With PBEsol, we obtain for the VPtSi(110) surface (No. 216) (thickness t = 10.2 Å) (remark: doubtful) a work function Φ of 4.69 eV.
With PBEsol, we obtain for the HfZrNbN3(010) surface (No. 44) (thickness t = 8.9 Å) a work function Φ of 2.50 eV.
With r2SCAN, we obtain for a 2D form of NbWSe4 (No. 12) (thickness of 2 layers) a work function Φ of 5.56 eV.
Calculations on the TaMoCN(11-20) surface (No. 156) (thickness t = 7.3 Å) with PBE yield a work function Φ of 3.85 eV.
With r²SCAN+rVV10, we obtain for a 2D form of W3NbSe2Te6 (No. 6) (thickness of 2 layers) (remark: doubtful) a work function Φ of 4.58 eV.
With PBEsol, we obtain for the TiAuAg2(110) surface (No. 123) (thickness t = 4.8 Å) a work function Φ of 4.32 eV.
With r2SCAN, we obtain for the BaGa4Sn(11-20) surface (No. 156) (thickness t = 7.1 Å) (remark: doubtful) a work function Φ of 3.24 eV.
With PBEsol, we obtain for the VNiP(110) surface (No. 216) (thickness t = 3.8 Å) a work function Φ of 4.37 eV.